| Compound | Symmetry | System | lab value | Method | Lattice constant a [Å] | Lattice constant c [Å] | Density [g/cm³] | Mean distance to the nearest neighbour [Å] | Shortest distance from Nb to its first shell of neighbours [Å] | Longest distance from Nb to its first shell of neighbours [Å] |
|---|---|---|---|---|---|---|---|---|---|---|
| δ′-NbN | P63/mmc | +1% uniaxial strain along [0001] | unstrained NbN (NaCl type, Fm-3m): density = 8.4 g/cm³; unstrained NbN (δ (NbN II), hexagonal, P63/mmc): a = 2.968, c = 5.535 Å (X-ray powder diffraction) | PBEsol | 2.951 | 5.561 | 8.466 | 2.199 | 2.199 | 2.199 |